First-principles data

Sc16Cu32Ga15Si (space group Im-3m) | r2SCAN meta-GGA | net moment: 0.00 μB per atom
Hf2Mn3Ni (space group R-3m) | r2SCAN meta-GGA | net moment: 1.29 μB per atom
HfTi4BN4 (space group I4/m) | r2SCAN meta-GGA | net moment: 0.00 μB per atom
Na3GaSe3 (space group P21/c) | r2SCAN+rVV10 | net moment: 0.00 μB per atom
Sc3IrO (space group Cmcm) | r2SCAN meta-GGA | net moment: 0.00 μB per atom
Cs2Mg3SnP4 (space group P-3m1) | HSE06 hybrid DFT | net moment: 0.00 μB per atom
Sn4TeSe3 (space group Pm) | optB86b-vdW | net moment: 0.00 μB per atom
HoTeI (space group Pmmn) | r2SCAN+D4 (remark: 4f moments left out) | net moment: 0.00 μB per atom
Tl24SrHg7Br40 (space group I-4m2) | HSEsol | net moment: 0.00 μB per atom
Ta2MoBe2 (space group P4/mbm) | r2SCAN meta-GGA | net moment: 0.00 μB per atom
laitakarite (Bi4Se3) (space group R-3m) | optB86b-vdW | net moment: 0.00 μB per atom
CuTaO3 (space group C2/m) | r2SCAN0 | net moment: 0.00 μB per atom
alpha-GaGeTe | r2SCAN meta-GGA | net moment: 0.00 μB per atom
BaErAgSe3 (space group Cmcm) | r2SCAN+rVV10 (remark: 4f moments left out) | net moment: 0.00 μB per atom
Zr4FeZn3 (space group P4/mmm) | r2SCAN meta-GGA (remark: the magnetic order is undecided) | net moment: 0.00 μB per atom
La4OsSi5O18 (space group P1) | r2SCAN meta-GGA | net moment: 0.00 μB per atom
Li4Ge5O12 (space group P-1) | r2SCAN+rVV10 | net moment: 0.00 μB per atom
Y6BiS4 (space group Cmcm) | r2SCAN+rVV10 | net moment: 0.00 μB per atom
Ba2Zr3RuF20 (space group P1) | r2SCAN meta-GGA (remark: the magnetic order is undecided) | net moment: 0.08 μB per atom
Na2Ti2Sb2O (space group I4/mmm) | r2SCAN+rVV10 | net moment: 0.00 μB per atom
Zr4Co2Cd2In3 (space group Pbam) | r2SCAN meta-GGA | net moment: 0.00 μB per atom
Ti6O7 (space group P-1) | r2SCAN meta-GGA | net moment: 0.00 μB per atom
MgAl2Te4 (space group I-4) | r2SCAN+rVV10 | net moment: 0.00 μB per atom
SrCa23Ti4O32 (space group Cmmm) | r2SCANh | net moment: 0.00 μB per atom